N2H4(ads) → 2 NH2(ads) on Mo(110) with 6.2 preadsorbed I atoms per nm², 1.12 nm² cell
functional: RPBE//rev-vdW-DF2
remark: not checked against measurements
reaction energy relative to isolated adsorbed species, without coadsorbate interactions: -2.37 eV

surface reaction Rh(cyclo[CCHCHCHCH])(CH2CHCHCH2)_ads → Rh(CH2CHCHCH2)_ads + cyclo[CCHCHCHCH]_ads on Rh(100)
functional: rev-vdW-DF2
remark: this method puts whole depositions too far uphill; an adsorbate's ring lies on the surface, and has nearly left its metal
reaction energy relative to isolated adsorbed species, without coadsorbate interactions: 0.72 eV